Computed values

Q: What does HSE06 give for Rb₅CuBiAs (R3m)?
A: The computed direct band gap is 1.028 eV.

Task: estimate the HSE03 result for In5GaAlN7 (R3m) (-1.5% uniaxial strain along [0001]).
Answer: computed direct band gap 1.591 eV

Task: estimate the HSE06 result for ZrFe₂Sn (Fm3̄m).
Answer: computed direct band gap 1.726 eV

Task: estimate the revPBE0 result for BeAs₂ (C2/c).
Answer: computed direct band gap 1.791 eV

Q: What does r2SCAN+rVV10 give for Hf₄Te₃SeH₄I₄ (R3m)?
A: The computed direct band gap is 2.219 eV.

Q: What does LDA give for Ruddlesden–Popper Sr₃Ti₂O₇?
A: The computed direct band gap is 2.098 eV.

Task: estimate the HSE06 result for ordered Zn₀.₅Cd₀.₅KF₃ (P4/mmm) (under 3 GPa pressure).
Answer: computed direct band gap 7.197 eV

Task: estimate the rev-vdW-DF2 result for PtSnSe3 (C2/m) (+1.8% shear strain between [100] and [010]).
Answer: computed direct band gap 0.655 eV

Task: estimate the r2SCAN0 result for α-BaZrP₂O₈ (C2/m).
Answer: computed direct band gap 7.419 eV

Q: What does HSE06 give for ordered Si₀.₅Ge₀.₅ (P6₃mc)?
A: The computed direct band gap is 1.359 eV, the Hill-averaged shear modulus GH is 63.42 GPa, the Young's modulus (Voigt–Reuss–Hill average) is 152.5 GPa, the C11 is 176.7 GPa, the C12 is 46.58 GPa and the C13 is 32.30 GPa.

Task: estimate the DD-RSH-CAM result for LuWN₃ (R3c).
Answer: computed direct band gap 2.459 eV

Q: What does rev-vdW-DF2 give for KSbI₄ (C2/m) (under biaxial strain of +0.75% in the (100) plane)?
A: The computed direct band gap is 1.553 eV.